formula	symmetry	system	functional	calculated band gap [eV]
Ag₃NbP₂Cl₂	No. 42	-	MS2	0.00
tetragonal barium tungstate	-	-	HSE06	6.35
LaSm₅IrSe₂	No. 38	at the lattice parameters of LaLu₅IrSe₂	HSE06	0.00
ordered HgSe₀.₇₅Te₀.₂₅	No. 160	at the lattice parameters of Cd₄Se₃Te	r2SCAN	0.00
SrCu₃InS₄	No. 40	-	r2SCANh	1.74
ordered Mg₁.₇₅Cd₀.₂₅Si	No. 215	[110]–[001] shear strain: +0.75%	PBEsol	0.00
Cs₅AuO₂Te	No. 123	ε_[001] = +0.75%, uniaxial	ωB97X	6.22
BaZrS₄	No. 15	at the lattice parameters of BaTiS₄	MGGAC	2.31
Au2CuPd7Sn2	Cm	-	SCAN+rVV10	0.00
AsVO₄	No. 88	-	WC	1.23
InB6Sb7	R3	-	revTPSS	0.54
In2Ga4SeS5	Cm	+5.4% shear strain between [010] and [100]	vdW-DF3-opt2	0.87
Re₅Fe₃	No. 65	at the lattice parameters of Mn₅Fe₃	HSE06	0.00
Al5H9	I4mm	-	DD-RSH-CAM	3.82
PtGe2SSe2	P3m1	-	HSE06	0.00
BaGa₂B₂O₇	No. 63	-	HSE06	6.01
RbKZnS	No. 216	-	HSE06	2.61
BaLa₄Y₄	No. 139	-	r2SCAN	0.00
BaY₂Hg₄	No. 71	-	HSE06	0.00
palmierite-type Ba₃Nb₂O₈	-	+1% (0001) biaxial strain	r2SCAN0	7.20
OsSn₂	No. 140	ε_[100] = +3%, uniaxial	OFR2	0.00
Ga4B3As7	R3m	-	r2SCAN	0.45
Se₂I	No. 12	-	B1WC	0.97
Hg₇Se₅Te₂	No. 160	biaxially strained by +1.5% in the (0001) plane, cell otherwise fixed	HSE06	0.00